Calculated properties

formula  space group  case  theory  remark  result
reaction Ti(N(CH3)2)4(g) + 2/3 Si3H8(g) → TiSi2(s) + 2 HN(CH3)2(g) + 2 CH3NCH2(g) + 8/3 H2(g)  -  -  optB88-vdW//rev-vdW-DF2  this method missed its lab check, putting depositions too far uphill  E<sub>elec</sub>(products) − E<sub>elec</sub>(reactants) 2.57 eV; reaction free energy ΔG(T = 200 °C, p<sub>i</sub> = 1 bar for each gas) -0.66 eV; reaction free energy ΔG(T = 300 °C, p<sub>i</sub> = 1 bar for each gas) -1.28 eV; reaction free energy ΔG(T = 400 °C, p<sub>i</sub> = 1 bar for each gas) -1.90 eV
amorphous In-Zn oxide (In:Zn = 1:3)  -  O atom (neighbours Zn at 1.99 Å (which has 3 O), Zn at 2.06 Å (4 O), In at 2.12 Å (5 O), In at 2.19 Å (6 O); 2.0 Å from the defect) at an O vacancy (charge 0; the missing O was bonded to 3 In and 1 Zn; nearest metals In at 1.8 Å, In at 2.0 Å, Zn at 2.5 Å, In at 2.7 Å and In at 3.5 Å), 1 eV broadening, energy scale calibrated to ZnO's measured peak  LAK with a full core hole on r2SCAN geometries  not checked against measurements; a learned potential made the glass; it may ionize in a larger cell  peak absorption cross section at the oxygen K edge (1st peak out of 3) 1.23 Mb; O K-edge XAS peak cross-section (peak 2 of 3) 0.62 Mb; photoabsorption cross-section σ at the 3rd of 3 O K-edge peaks 0.50 Mb
transition state of the gas-phase ligand exchange Pt(CH3)3Cp + GeH4 → PtH(CH3)2Cp + GeH3CH3  -  singlet path  ωB97X-D3(BJ)  -  abs(ν<sub>imag</sub>) 77 cm⁻¹; d(Pt–Ge) of the additional bond between the reactants 2.49 angstrom; MBO(Pt–Ge) for the additional bond between reactants 1 and 2 0.57; sum of Hirshfeld atomic charges Σq over the fragment from reactant 1 -0.07 e
gaseous CF2  -  name: difluorocarbene  G0W0@ωB97X-D3(BJ)//ωB97X-D3(BJ)  -  E<sub>B</sub> of occupied level 1 (numbered from the HOMO, degenerate levels grouped) 12.2 eV; E<sub>B</sub> of occupied level 2 (numbered from the HOMO, degenerate levels grouped) 16.7 eV; E<sub>B</sub> of occupied level 3 (numbered from the HOMO, degenerate levels grouped) 17.2 eV; E<sub>B</sub> of occupied level 4 (numbered from the HOMO, degenerate levels grouped) 19.4 eV
(0001) surface of β-Si<sub>3</sub>N<sub>4</sub> bearing 6.0 NH<sub>2</sub> and 6.0 NH per square nanometer  -  band of the skeletal bend at CH bonded to two C and Ru (mixed with the antisymmetric Ru-C stretch of CH bonded to two C and Ru; one mode per cell) at the reacting site after the step N-H* + Ru(EtCp)(dmpd) → N-Ru(EtCp)* + Hdmpd (dmpd = 2,4-dimethylpentadienyl), 1.5 nm² cell  DFT (PBEsol)  such values missed their lab check in r2SCAN+rVV10; the product may have lower forms  harm. freq. 563 cm⁻¹
In<sub>2</sub>O<sub>3</sub> (amorphous)  -  O atom (bonded to 3 In; 3.61 Å from the defect) at interstitial H (charge -1; as a hydroxyl; nearest metals In at 2.6 Å, In at 2.7 Å, In at 2.8 Å, In at 3.5 Å and In at 3.6 Å)  HSE06 on r2SCAN geometries  such values missed their lab check; a learned potential made the glass; the structure isn't a minimum in HSE06; it may ionize in a larger cell; metals trap two of the electrons, and in HSE06 such forms are almost never as stable as charge +1; includes a lasting rearrangement of the glass  ¹⁷O C_Q 5.86 MHz
ZnO (zinc(II) oxide)  -  silver replacing zinc neighboring lithium replacing zinc, charge -1, spin 1/2, about Cs symmetry, nucleus: Zn with 4 O at 1.92 to 1.98 Å, 3.21 Å from the atom with the most spin, mean of 2 alike  DD-PBE0 on HSE06 geometries  -  ⁶⁷Zn quadrupolar coupling constant C<sub>Q</sub> -6.62 MHz; spin-up minus spin-down electron count in the atom's Voronoi cell 0.001 electrons
single In adatom on TiN(111) with 1 ML of O occupying the sites of the next N layer  -  -  rev-vdW-DF2  the same calculation in r2SCAN+rVV10 missed its lab check on barriers; an idealized termination  adatom migration barrier for hopping in the most favorable direction 0.042 eV
Ge (germanium)  Fd-3m  ordered alloy with aluminum at a site fraction x = 1/16 on the germanium sublattice, neutral Ge15Al cell of symmetry F-43m, in tension along [111], other stresses relaxed  r2SCAN meta-GGA  -  relative change in volume ΔV/V<sub>0</sub> under 1% tensile strain 0.5 %; relative change in volume ΔV/V<sub>0</sub> under 2.5% tensile strain 1.4 %; relative change in volume ΔV/V<sub>0</sub> under 5% tensile strain 3.1 %; relative change in volume ΔV/V<sub>0</sub> under 7.5% tensile strain 4.9 %; relative change in volume ΔV/V<sub>0</sub> under 10% tensile strain 6.9 %; relative change in volume ΔV/V<sub>0</sub> under 12.5% tensile strain 8.8 %
Ga(NH<sub>2</sub>)<sub>2</sub>(NH<sub>3</sub>)-NHGa(NH<sub>2</sub>)<sub>2</sub>(NH<sub>3</sub>) + H<sub>2</sub>O<sub>2</sub>(aq) Ga-N bond-cleavage step without O-O scission, on a cluster model of GaN  -  3 further explicit waters, etchant at 1 mol/L, a path on which the metal first binds the new group  ωB97M-V/SMD//B3LYP-D4  this method missed its lab check; the metal has fewer neighbors than in many solids, so may react far more easily than its film; the metal may hold too few waters; ωB97M-V's barriers on metals are below measured ones; forms with a further bridge, which can be much lower, were left out  gas-phase electronic energy component of the Gibbs free energy of activation at 25 °C 33.2 kJ/mol; continuum solvation component of the Gibbs free energy barrier at 25 °C 16.5 kJ/mol; zero-point vibrational energy (ZPVE) contribution to the Gibbs energy of activation at 25 °C -6.0 kJ/mol; ΔH<sub>therm</sub> contribution to ΔG‡(25 °C) -1.7 kJ/mol; −TΔS contribution to ΔG‡ at 25 °C 3.0 kJ/mol
bare Pnma-NiSi(010) (shortest cell edge along b)  -  Pt atom (in C2H6Pt; bonded to 2 C, and to 2 Si and 2 Ni of the surface) of reacted Pt(MeCp)Me3 (split into C2H6Pt (on Ni and Si), C6H7 (on Ni and Si) and CH3 (on Si)), coverage 0.89 per nm²  PBEsol ΔSCF on r2SCAN+rVV10 geometries  its lab check passed, but had no case like this; the thin slab distorts; the surface is metastable, as it has a lower form; its calibration, in a metal, may not carry over; other products may be lower; less sure for a transition metal in a compound  Pt 4f7/2 binding energy (referenced to the Fermi level, calibrated to one measured line) 71.97 eV
HfO<sub>2</sub>/SiO<sub>2</sub> (La-doped) on Si(001)  -  O vacancy with added H (charge +3; 2.2 Å into the amorphous HfO2 from the SiO2/HfO2 interface nearest the channel's upper face; nearest its centre are H at 0.0 Å, O at 1.0 Å and O at 1.6 Å) in a stack  PBEsol on HSE06 geometries  atoms' shifts narrowly missed their lab check; one small model of the interface; includes a wider rearrangement of the stack; atoms move off their sites; the passivant doesn't stay bonded at the defect  defect-induced initial-state O 1s CLS of a single atom at 2.6 Å from the centre of the defect 0.54 eV; defect-induced initial-state Hf 4f CLS of a single atom at 2.7 Å from the centre of the defect 0.56 eV; defect-induced initial-state La 3d CLS of a single atom at 2.8 Å from the centre of the defect 1.07 eV; defect-induced initial-state O 1s CLS of a single atom at 2.8 Å from the centre of the defect 0.57 eV; defect-induced initial-state O 1s CLS of a single atom at 2.9 Å from the centre of the defect 0.51 eV; defect-induced initial-state O 1s CLS of a single atom at 3.1 Å from the centre of the defect 0.26 eV
CdSe (cadmium(II) selenide)  F-43m  cleavage along the (110) plane, cut between atomic planes 2.17 Å apart, with Cd and Se outermost on both sides  HSE06 on r2SCAN geometries  not checked against measurements  relaxed work of separation W<sub>sep</sub> in the 1×1 surface cell (both surfaces combined) 0.636 J/m²
a-HfO<sub>2</sub>/a-InGaZnO<sub>4</sub> stack  -  Hf atom (bonded to 6 O at 1.99 to 2.23 Å; 5.5 Å from the defect's centre; 1.0 Å into the amorphous HfO2 from the interface) at a Ga vacancy with added 2 H (charge -1; 4.0 Å into the amorphous InGaZnO4 from the interface) in a stack  r2SCAN ΔSCF on HSE06 geometries  atoms' shifts narrowly missed their lab check; one small model of the interface; includes a wider rearrangement of the stack; the passivant doesn't stay bonded at the defect; the frozen core made Hf's shifts 21% too large in test molecules  Hf 4f binding energy shift relative to the average inside the defect-free amorphous HfO<sub>2</sub> -0.32 eV
amorphous InGaZnO_x (In/Ga/Zn molar ratio 2/3/1)  -  Ga atom (bonded to 4 O; 3.46 Å from the defect) at interstitial H (charge -1; as H on metal; nearest metals In at 1.9 Å, In at 2.0 Å, Ga at 3.0 Å, Ga at 3.2 Å and In at 3.4 Å)  r2SCAN meta-GGA  not checked against measurements; a learned potential made the glass; the structure isn't a minimum in HSE06; usually not the lowest form at this charge; without the cell's charged background, about 0.2 eV higher per unit of positive charge; with the core hole its sign may differ  Ga 1s BE shift (initial state only) vs. mean Ga BE of the defect-free film 0.14 eV; defect-induced initial-state shift in the Ga 1s binding energy of the same atom 0.10 eV
a shorted capacitor of polar (Pca21) HfO2 (001) between Mo(110) electrodes  -  8 cation planes thick, bcc Mo strained to fit the film, abrupt single-domain model, polarization counted from cubic fluorite, with 1/2 N added for each outermost cation at its top interface  r2SCAN+rVV10  not checked against measurements  ferroelectric modulation of the two-interface mean electron barrier (P↑ minus P↓) -0.28 eV; energy difference between polarization states (up minus down) -0.07 J/m²; top electrode (TE) bias at which neither polarisation direction is energetically favoured (first-order approximation) 0.06 V
hydroxylated monoclinic ZrO2(001), with 7.5 bridging OH per nm²  -  band of the rock of CH3 bonded to Si (the highest in wavenumber of 3 such; 3 modes per cell) at the reacting site after the step O-H* + SiMe3(NMe2) → O-SiMe3* + HNMe2, 1.1 nm² cell  DFT (PBEsol)  such values missed their lab check in r2SCAN+rVV10; the product may have lower forms  mean harmonic wavenumber weighted by IR intensity 823 cm⁻¹
AlN (aluminium nitride)  -  lithium replacing aluminum neighboring magnesium replacing aluminum, in its lowest form at each charge  r2SCAN meta-GGA  the spin is unsure; its two charges lie on unlike sites or axes; not checked against measurements  transition level ε(0/1-) measured from the VBM 0.51 eV; dε(0/-1)/dP, referenced to the VBM -1 meV/GPa; pressure dependence of the (0/-1) level depth below E<sub>C</sub>, d(E<sub>C</sub> − E<sub>T</sub>)/dP 43 meV/GPa
Y:HfO<sub>2</sub> (polar Pca2_1, 12.5% cation substitution, dopants clustered on adjacent sites, compensating vacancies on 3.12% of O sites)  -  stress-free, Hf28Y4O62 cell, lowest unconstrained path found for polarization reversal in 32 formula units  HSE06 on r2SCAN+rVV10 geometries  -  calculated VBM–CBM gap (at the transition state) 5.72 eV
ordered Hf<sub>0.5</sub>Zr<sub>0.5</sub>O<sub>2</sub>  Pc  tantalum replacing hafnium neighboring hydrogen at an interstitial site, polar orthorhombic phase, Hf and Zr in alternate (001) planes, charge -2, atom: O with 2 Zr at 2.16 to 2.29 Å, 1 Hf at 2.23 Å and 1 Ta at 2.27 Å, 2.3 Å from the defect  PBEsol ΔSCF on r2SCAN geometries  such values missed their lab check  ΔE<sub>B</sub>(O 1s) relative to the same site in the perfect lattice -0.54 eV; O 1s core-level shift with respect to the site-averaged pristine bulk value -0.31 eV
rs-ZnO with 16.7 cation% Co  -  stress-free, one quasi-random Zn40Co8O48 cell  DFT (PBEsol)  the same calculation in HSE06 missed its lab check  calculated VBM–CBM gap (counting any defect levels) 0.00 eV
Fd-3m diamond containing 2.8×10²¹ cm⁻³ of substitutional Si (1.56% of all C sites)  -  periodic array of neutral dopants, at the undoped r2SCAN lattice, no spin-orbit coupling  r2SCAN meta-GGA  not checked against measurements  calculated E<sub>C</sub> − E<sub>V</sub> of the undoped host 4.331 eV
gaseous CoBr(CO)3  -  name: bromotricarbonylcobalt  ωB97M-V//ωB97X-D3(BJ)  not checked against measurements; unsure, as CCSD(T) disagrees; a ground state's spin is unsure  EA_ad 1.77 eV
GaAs (gallium(III) arsenide)  -  tellurium replacing arsenic neighboring a vacancy on the gallium sublattice, charge -1, spin 1/2, about Cs symmetry, nucleus: As with 3 Ga at 2.45 Å, with the most spin  HSE06 hybrid DFT  sensitive to the k-mesh  spin-up minus spin-down electron count in the atom's Voronoi cell 0.481 electrons; atomic s spin population ρ<sub>s</sub> (PAW sphere) 0.020 electrons; p-projected spin magnetization within the atom's PAW sphere 0.241 electrons; d contribution to the site's PAW-sphere spin magnetisation -0.001 electrons